[DFT (PBE)] Nb3Co8Al [No. 12]: electronic density of states near the Fermi level (within about 0.4 eV) = 0.737 states/eV per atom
[DFT (r2SCAN)] Ga2Al3As4Sb [No. 160] (remark: doubtful: it includes the strain energy of another functional's geometry): formation energy from the elements = -0.47 eV atom⁻¹
[DFT (PBEsol)] Zn2STe(11-20) surface [No. 156], slab thickness = 6.1 Å: ionization energy = 5.63 eV
[vdW-DF-cx] half-Heusler ZrPdSn(110) surface, slab thickness = 11.2 Å: electron work function = 4.22 eV
[PBE+D3(BJ)] Zn2PBr [No. 156]: cell parameter a = 3.981 Å, cell length c = 6.823 Å, crystallographic density Dx = 4.285 g/cm3, nearest-neighbor distance averaged over all atoms = 2.365 Å, average distance d_avg from Br to the 3 nearest atoms = 2.646 Å
[DFT (PBEsol)] hexagonal YH3O3 [No. 176]: formation energy from the elements = -2.05 eV atom⁻¹; vs experiment: formation enthalpy = -339.5 kcal/mol, or -2.103 eV/atom (298 K)
[DFT (PBEsol)] Mo4SSe7 [No. 8], nanosheet, number of layers: 1: harmonic mean of the directional hole effective masses = 0.607 m_e
[DFT (PBEsol)] MgBC(11-20) surface [No. 187], slab thickness = 5.7 Å: nearest-neighbor distance averaged over all atoms = 1.842 Å, film thickness t from the outermost nuclear positions = 5.389 Å, smallest interatomic separation = 1.526 Å
[DFT (PBE)] W2Si3C5 [No. 156], N on the C site (site 5 of 5), 20% N-doped: electronic density of states near the Fermi level (within about 0.4 eV) = 0.413 states/eV per atom
[PBE0@PBE] Li2BaMgAsPO8 [No. 143], Hg on the Li site (site 1 of 2), 16.7% Hg-doped: computed widest DOS gap near the Fermi level EF = 3.191 eV, computed E_LUMO − E_HOMO = 1.748 eV, total spin moment per cell = 1 μB, maximum local spin moment = 0.324 μB
[BLYP] Rb2LiRhCl6 [P-3m1], (10-10) surface, 17.9 Å film: computed energy gap = 1.74 eV
[DFT (PBEsol)] MgCdZn2Te4 [Cm], (010) surface, 8.8 Å film: ionization energy = 5.39 eV
[DFT-LDA] Ni3Zn2Al [No. 123], neutral Zn-on-Al antisite defect, 24 atoms/cell: electronic density of states near the Fermi level (within about 0.4 eV) = 0.463 states/eV per atom
[rev-vdW-DF2] SnBiSbTe4 [No. 160], nanosheet, number of layers: 1: nearest-neighbor distance averaged over all atoms = 3.089 Å, thickness between the outermost atoms = 11.23 Å, cell parameter a = 4.374 Å
[DFT-LDA] GeSi3 [No. 115], Sb on the Ge site, site fraction 1/8 (remark: doubtful: it includes the strain energy of another functional's geometry): substitutional energy = 0.92 eV
[DFT (PBEsol)] Pt2In3Al(010) surface [No. 65], slab thickness = 18.8 Å: nearest-neighbor distance averaged over all atoms = 2.629 Å, film thickness t from the outermost nuclear positions = 17.96 Å, smallest interatomic separation = 2.536 Å